Computed values

Boltzmann equation in r2SCAN predicts that rhombohedral NiZr(BO₃)₂ [#148] (temperature: 300) (remark: without scattering by spins) has a mean lattice thermal conductivity at 300 K by the Boltzmann equation in r2SCAN of 9.06 W/(m K), a lattice thermal conductivity in its worst direction at 300 K by the Boltzmann equation in r2SCAN of 8.29 W/(m K) and a ratio of the best direction's lattice thermal conductivity to the worst's at 300 K by the Boltzmann equation in r2SCAN of 1.14.
Boltzmann equation in r2SCAN gives HgZnTe2 [I-42d] (temperature: 300) a mean lattice thermal conductivity at 300 K by the Boltzmann equation in r2SCAN of 1.07 W/(m K), a lattice thermal conductivity in its worst direction at 300 K by the Boltzmann equation in r2SCAN of 1.03 W/(m K), a ratio of the best direction's lattice thermal conductivity to the worst's at 300 K by the Boltzmann equation in r2SCAN of 1.11, a mean width of the phonons, as a share of their frequency, at 300 K by the Boltzmann equation in r2SCAN of 3.98 % and a share of the lattice thermal conductivity that is tunnelling between modes at 300 K by the Boltzmann equation in r2SCAN of 7.90 %.
Boltzmann equation in r2SCAN+rVV10 predicts that tetragonal ordered Cd₀.₅Zn₀.₅Sb₂ [#76] (temperature: 300) has a mean lattice thermal conductivity at 300 K by the Boltzmann equation in r2SCAN of 3.77 W/(m K), a lattice thermal conductivity in its worst direction at 300 K by the Boltzmann equation in r2SCAN of 3.14 W/(m K), a ratio of the best direction's lattice thermal conductivity to the worst's at 300 K by the Boltzmann equation in r2SCAN of 1.30, a mean width of the phonons, as a share of their frequency, at 300 K by the Boltzmann equation in r2SCAN of 1.44 % and a share of the lattice thermal conductivity that is tunnelling between modes at 300 K by the Boltzmann equation in r2SCAN of 2.31 %.
Boltzmann equation in r2SCAN+rVV10 predicts that rhombohedral B₂OS₂ [#160] (temperature: 300) has a mean lattice thermal conductivity at 300 K by the Boltzmann equation in r2SCAN of 46.40 W/(m K), a mean width of the phonons, as a share of their frequency, in r2SCAN with dispersion forces at 300 K of 1.1 % and a share of the lattice thermal conductivity that is tunnelling between modes at 300 K by the Boltzmann equation in r2SCAN of 0.00 %.
Boltzmann equation in r2SCAN gives cubic ordered Mg₀.₇₅Zn₀.₂₅O [#221] (temperature: 300) a mean lattice thermal conductivity at 300 K by the Boltzmann equation in r2SCAN of 22.88 W/(m K), a lattice thermal conductivity in r2SCAN at 300 K in the worst direction of 22.9 W/(m K), a ratio of the best direction's lattice thermal conductivity to the worst's at 300 K by the Boltzmann equation in r2SCAN of 1.00, a mean width of the phonons, as a share of their frequency, at 300 K by the Boltzmann equation in r2SCAN of 1.52 % and a share of the lattice thermal conductivity that is tunnelling between modes at 300 K by the Boltzmann equation in r2SCAN of 2.73 %.
Boltzmann equation in r2SCAN+rVV10 predicts that rhombohedral K₃Nd₄InTe₈ [#166] (temperature: 300) has a mean lattice thermal conductivity at 300 K by the Boltzmann equation in r2SCAN of 1.31 W/(m K), a lattice thermal conductivity in its worst direction at 300 K by the Boltzmann equation in r2SCAN of 1.01 W/(m K), a ratio of the best direction's lattice thermal conductivity to the worst's at 300 K by the Boltzmann equation in r2SCAN of 1.44 and a mean width of the phonons, as a share of their frequency, in r2SCAN with dispersion forces at 300 K of 2.7 %.
Boltzmann equation in r2SCAN gives Al2Si7C7N2 [P3m1] (temperature: 300, grain: 20) a mean lattice thermal conductivity at 300 K by the Boltzmann equation in r2SCAN of 254.76 W/(m K), a lattice thermal conductivity in its worst direction at 300 K by the Boltzmann equation in r2SCAN of 194.41 W/(m K), a ratio of the best direction's lattice thermal conductivity to the worst's at 300 K by the Boltzmann equation in r2SCAN of 1.47, a mean width of the phonons, as a share of their frequency, at 300 K by the Boltzmann equation in r2SCAN of 0.15 % and a mean lattice thermal conductivity in r2SCAN at 300 K in grains of 20 nm of 29.37 W/(m K).
Boltzmann equation in r2SCAN predicts that monoclinic AgZn₂AuO₄ [#12] (temperature: 300) has a mean lattice thermal conductivity at 300 K by the Boltzmann equation in r2SCAN of 15.60 W/(m K), a lattice thermal conductivity in r2SCAN at 300 K in the worst direction of 8.61 W/(m K), a ratio of the lattice thermal conductivity in r2SCAN at 300 K in the best direction to that in the worst of 3.1, a mean width of the phonons, as a share of their frequency, in r2SCAN at 300 K of 1.2 % and a share of the lattice thermal conductivity that is tunnelling between modes at 300 K by the Boltzmann equation in r2SCAN of 0.99 %.